Computed values

r2SCAN run on Bi2PdBa in Cmcm finished: θD^el = 157.3 K
r2SCAN run on Cr2Tl in I4/mmm finished: θD^el = 352.1 K